We ran hybrid DFT (HSE06) on BLi4N5 (Cmmm) and found that its low-frequency dielectric constant is 6. When BaPdSb (P213) is calculated with DFT (r2SCAN), the theoretical band gap Eg is 0.0 eV. We ran PET-MAD, in a cluster expansion on structures that the potential relaxed and DFT didn't on I6MgPt (P312) (pair: Mg Pt) and found that its order–disorder temperature TOD from a cluster expansion (CE) of ML-potential energies is 1146 K, its onset temperature of the fully disordered phase (ML-potential cluster expansion) is 1273 K, its anti-site defect concentration at T = 1000 K (MLIP-trained CE) is 5.4 % and its ordering energy ΔE_ord (CE trained on ML potential energies) is 36 meV atom⁻¹. We ran the Bethe-Salpeter equation (on r2SCAN's bands) on NiAs-type BaO (P63/mmc) (gap: G0W0) and found that its BSE binding energy of the lowest singlet exciton is 0.371 eV, its splitting between the lowest singlet and the lowest bright exciton is 25 meV, its offset above S1 of the lowest singlet exciton that is not optically dark is 25 meV, its total oscillator strength density of the lowest-lying bright exciton is 0.67 per nm³, its f_osc (first bright exciton, optimal polarization) is 2.0 per nm³ and its energy of the lowest singlet exciton relative to the lowest triplet is 17.5 meV. As measured, BaO (Fm-3m) has an exciton binding energy of 56 meV. We ran the Bethe-Salpeter equation (on r2SCAN's bands) on Cl4LiY (P2/c) and found that its BSE binding energy of the lowest singlet exciton is 1.136 eV, its splitting between the lowest singlet and the lowest bright exciton is 16 meV, its total oscillator strength density of the lowest-lying bright exciton is 0.11 per nm³ and its energy of the lowest singlet exciton relative to the lowest triplet is 77.5 meV. We ran DFT (r2SCAN) on GaNaO2 (I-42d) and found that its low-frequency dielectric constant is 7. We ran hybrid DFT (HSE06) on α-NaFeO2-type HfN2Sr and found that its theoretical lowest direct bandgap is 1.83 eV. We ran rev-vdW-DF2 on GeBrF3 (I4mm) and found that its formation energy from the elements is -1.9 eV/atom. We ran r2SCAN, Reuss's bound at 300 K on Br3LiNa2 (P-3m1) and found that its Reuss bulk modulus KR at room temperature (r2SCAN) is 20 GPa. When B2Pt3Sr (P6/mmm) is calculated with DFT (r2SCAN), the formation energy from the elements is -0.5 eV/atom. When SSbSe (P3m1) is calculated with isotropic Eliashberg theory in PBEsol, the Tc (isotropic Migdal–Eliashberg) is 10.2 K. When Tl2TeO6 (P321) is calculated with r2SCAN+rVV10, the density is 8.78 g/cm^3, the energy relative to competing phases is -42 meV atom⁻¹ and the atomization energy per atom is 3.72 eV/atom. When B5Ge2Li5O20Ti3 (Cmcm) is calculated with DFT (r2SCAN), the formation energy from the elements is -2.5 eV/atom. When CsSb2Zn2 (I4/mmm) is calculated with DFT (r2SCAN), the ρ(300 K) is 38 micro-ohm cm. We ran hybrid DFT (HSE06) on BrCl3O3Ta2 (Cm) and found that its theoretical lowest direct bandgap is 3.26 eV. When GaO3Sc (P63cm) is calculated with DFT (r2SCAN), the electron density-of-states effective mass is 0.45 m_e, the minimum directional electron effective mass is 0.43 m_e, the m*e along the heaviest axis is 0.51 m_e, the splitting between the lowest and next conduction bands at the conduction band minimum is 1.12 eV, the hole density-of-states effective mass is 8.82 m_e and the smallest principal effective mass of holes is 1.69 m_e. We ran DFT (r2SCAN) on B20 RhSi (P213) and found that its signed spin polarisation of the current (majority +, minority −) is 0.0 %. We ran r2SCAN+rVV10 on Ba3IrN3 (P63/m) and found that its ħω_p,max − ħω_p,min is 3.02 eV. When K2NiF4-type Ba2O4Pb is calculated with r2SCAN+rVV10, the density is 7.37 g/cm^3, the energy relative to competing phases is -21 meV atom⁻¹ and the atomization energy per atom is 4.97 eV/atom. Experimentally, it has a density of 7.34 g/cm³ (tetragonal). We ran rev-vdW-DF2 on MgGa2Te2 (R-3m) and found that its average volume per atom is 29 Å^3/atom. We ran r2SCAN+rVV10 on AgCl3Cs2 (Immm) and found that its net spin moment is 0.0 μB per atom. We ran r2SCAN+rVV10 on ordered CsGeI0.5Br2.5 (Pm) and found that its maximum eigenvalue of the hole effective-mass tensor is 0.20 m_e, its energy separation between the highest and second-highest valence bands at the VBM k-point is 1.54 eV, its smallest splitting between the lowest and next conduction bands near the conduction band minimum is 0.15 eV, its minimum splitting between the top two valence bands near the VBM is 1.44 eV, its energy separation between the CBM and the opposite-spin conduction band edge is 0.00 eV and its depth of the highest opposite-spin valence state below the valence band maximum is 0.00 eV. We ran a learned potential, Reuss's bound at 300 K, on a structure that the potential relaxed and DFT didn't on InLiSc2 (Fm-3m) and found that its Reuss-averaged bulk modulus BR at room temperature (ML potential) is 58.6 GPa. We ran r2SCAN+rVV10 on CsF4SeTa (P4/m) and found that its average volume per atom is 21 Å^3/atom.